Computed values

At the rev-vdW-DF2//r2SCAN+rVV10 level, MoOF4 adsorbed on a full inhibitor layer of aniline (bound by aniline → C6H6N* + ½ H2; 2.0 per nm²) on pristine W(110) (1.48 nm² cell) (remark: not checked against measurements) shows an adsorption energy of the intact molecule, negative when bound of -3.89 eV.
At the rev-vdW-DF2//r2SCAN+rVV10 level, (dimethylamino)dimethyl(octyl)silane adsorbed on amorphous Al$_{2}$O$_{3}$ with 7.2 OH/nm² (2.22 nm² cell) (remark: not checked against measurements; crowded by its periodic images; one patch of a glass that a learned potential made; the slab has a lower form) shows an adsorption energy of the intact molecule, negative when bound of -1.51 eV.
At the r2SCAN+rVV10 level, bis(ethylcyclopentadienyl)ruthenium adsorbed on a full inhibitor layer of methanesulfonic acid (bound by MeSO3H + OH* → CH3SO3* + H2O; 3.4 per nm²), less one molecule per cell, on amorphous SiO$_{2}$ with 4.1 OH/nm² (1.45 nm² cell) (remark: not checked against measurements; one patch of a glass that a learned potential made; the slab has a lower form) shows an adsorption energy of the intact molecule, negative when bound of -0.87 eV.
According to ωB97M-V//r2SCAN+rVV10, (cyclopentadienyl)tris(dimethylamido)hafnium adsorbed on a full inhibitor layer of (dimethylamino)trimethylsilane (bound by SiMe3(NMe2) + H* → SiC3H9* + C2H7N; 2.5 per nm²), less one molecule per cell, on amorphous HfO$_{2}$ with 6.7 OH/nm² (1.19 nm² cell) (remark: not checked against measurements; one patch of a glass that a learned potential made) has an adsorption energy of the intact molecule, negative when bound of -1.29 eV.